| Crystal | Symmetry | Case | Functional | Displacement of Se from the lattice site [Å] |
|---|---|---|---|---|
| wurtzite aluminum nitride | P6₃mc, no. 186 | Se on the N site, charge -1 | DFT-r2SCAN | 0.12 |